initially bare bixbyite In2O3(111), after replacing 3.4 O per nm² by 2 Cl each, 1.78 nm² cell
functional: r²SCAN+rVV10
remark: a rebuilt layer, which a real surface needn't reach; from a provisional projection
average Cl–In ICOHP of added Cl bonded to 3 In: -2.56 eV
avg. Cl-In bond order from ICOBI, added Cl on 3 In: 0.35